Computed values

Within r2SCAN+rVV10, NbTi2SSe5 (#156) is found to have a V/N of 22 A^3/atom.
NaAc2FeO6 (Fm-3m) was studied in optB88-vdW (remark: not the ground state), where its max. atomic spin moment m_s equals 2.297 Bohr magnetons.
Within PET-OMat-S (machine-learned potential), Co2Ni7 (#162) (remark: without LO-TO splitting) is found to have a maximum zone-center phonon frequency (no LO-TO splitting) of 269 cm⁻¹.
BeHg3S2Se2 (#160) was studied in TPSSh, where its calculated direct gap E_g,dir equals 0.355 eV.
LuCu3P2 (#164) was studied in GGA-PBEsol, where its wavenumber of the lowest-lying optical phonon at the Brillouin zone centre (negative if imaginary) equals 93.95 cm⁻¹.
FeNi3 (I4/mmm) was studied in r2SCAN meta-GGA, where its density equals 8.883 g cm⁻³, its mean nearest-neighbour distance equals 2.483 Å, its unit-cell parameter a equals 3.515 Å, its unit-cell parameter c equals 7.019 Å and its mean distance between the nickel site and the 12 closest atoms equals 2.484 Å.
InGa6As7 (#160) ((0001) plane strained biaxially by -0.8%) was studied in GGA-PBEsol, where its V/N equals 23 A^3/atom.
Within HSE06+D3, C3H3BrN2O3 (#11) ((100) plane strained biaxially by -0.5%) is found to have a V/N of 12 A^3/atom.